Within GGA-PBEsol, Ag3As11 (Cm, monoclinic) ((001) plane strained biaxially by +2%, remaining dimensions unchanged) (remark: doubtful: a label or description may not fit the structure that was computed) is found to have a direction-averaged in-plane stress σ_ip (positive for tension) of 1.809 GPa.